{"formula": "orthorhombic ZrTa5Mo6(001)", "sg": "Immm", "case": "film 13.6 angstroms in thickness", "xc": "PBEsol", "DOS within ~0.2 eV of EF [states/eV per atom]": 0.903}
{"formula": "cubic Ba2YMoO6(110)", "sg": "Fm-3m", "case": "film 8.8 angstroms in thickness", "xc": "BEEF-vdW", "DOS within ~0.2 eV of EF [states/eV per atom]": 0.534}
{"formula": "tetragonal InAl8(100)", "sg": "I4/mmm", "case": "film 17.6 angstroms in thickness", "xc": "HSE06", "DOS within ~0.2 eV of EF [states/eV per atom]": 0.365}
{"formula": "orthorhombic UFeSi(010)", "sg": "Pnma", "case": "film 5.8 angstroms in thickness", "xc": "LDA", "DOS within ~0.2 eV of EF [states/eV per atom]": 1.844}
{"formula": "hexagonal ZrRhGa(10-10)", "sg": "P-62m", "case": "film 6.2 angstroms in thickness", "xc": "HSE06", "DOS within ~0.2 eV of EF [states/eV per atom]": 0.778}
{"formula": "orthorhombic Zr3Ni(110)", "sg": "Cmcm", "case": "film 12.3 angstroms in thickness", "xc": "r2SCAN", "DOS within ~0.2 eV of EF [states/eV per atom]": 0.922}
{"formula": "CoNiCu2", "sg": "P-6m2", "case": "(11-20) surface, 7.4 Å film", "xc": "PBEsol", "DOS within ~0.2 eV of EF [states/eV per atom]": 0.957, "spin polarization P close to the Fermi level [%]": -63.86, "largest atomic spin magnetic moment [μB]": 1.802}
{"formula": "W2Mo", "sg": "I4/mmm", "case": "(100) surface, 11.0 Å film", "xc": "HSE06", "DOS within ~0.2 eV of EF [states/eV per atom]": 0.721}